Computed values

| formula | symmetry | system | theory | remark | result |
|---|---|---|---|---|---|
| FeAu2In | Pmmm | +1.5% uniaxial strain along [100] | PBEsol+DMFT | - | largest screened d-shell local moment in the paramagnetic phase 2.439 μB; maximum equal-time d-shell moment 2.639 μB |
| antiperovskite tetracobalt nitride | - | P = 16 GPa | PBEsol+DMFT | - | largest screened d-shell local moment in the paramagnetic phase 1.635 μB; maximum equal-time d-shell moment 1.877 μB |
| triclinic CrZr2HfC4 | P1 | chemically ordered, P1 | PBEsol+DMFT | - | largest screened d-shell local moment in the paramagnetic phase 1.680 μB; maximum equal-time d-shell moment 2.446 μB |
| LiVPtCd | F-43m | - | PBEsol+DMFT | - | largest screened d-shell local moment in the paramagnetic phase 0.735 μB; maximum equal-time d-shell moment 2.354 μB |
| tetragonal PbCuOS | P4/nmm | - | PBEsol+DMFT | - | largest screened d-shell local moment in the paramagnetic phase 0.022 μB; maximum equal-time d-shell moment 0.426 μB; ratio of the quasiparticle effective mass to the band mass 1.010 |
| Nb2GaAl3 | R-3m | - | PBEsol+DMFT | - | largest screened d-shell local moment in the paramagnetic phase 0.152 μB; maximum equal-time d-shell moment 1.754 μB; ratio of the quasiparticle effective mass to the band mass 1.098 |
| hexagonal PdCN2 | P63/mmc | - | PBEsol+DMFT | - | largest screened d-shell local moment in the paramagnetic phase 0.166 μB; maximum equal-time d-shell moment 1.061 μB; ratio of the quasiparticle effective mass to the band mass 1.242 |
| orthorhombic Zn3Co2Mn | Cmmm | under biaxial strain of +1% in the (001) plane, other dimensions fixed | PBEsol+DMFT | - | largest screened d-shell local moment in the paramagnetic phase 3.173 μB; maximum equal-time d-shell moment 3.365 μB |
| A15 Nb3Te | - | - | PBEsol+DMFT | - | largest screened d-shell local moment in the paramagnetic phase 0.040 μB; maximum equal-time d-shell moment 1.737 μB; ratio of the quasiparticle effective mass to the band mass 1.100 |
| tetragonal CoLa2MgC | P4/mmm | P = 4 GPa | PBEsol+DMFT | - | largest screened d-shell local moment in the paramagnetic phase 0.183 μB; maximum equal-time d-shell moment 1.512 μB; ratio of the quasiparticle effective mass to the band mass 1.173 |
| tetragonal In4Cr2Ca | I4/mmm | - | PBEsol+DMFT | not the ground state | largest screened d-shell local moment in the paramagnetic phase 4.242 μB; maximum equal-time d-shell moment 4.343 μB |
| tetragonal Au4Ni3 | I4/mmm | -2.4% axial strain in the [100] direction | PBEsol+DMFT | - | largest screened d-shell local moment in the paramagnetic phase 0.397 μB; maximum equal-time d-shell moment 1.021 μB; ratio of the quasiparticle effective mass to the band mass 2.466 |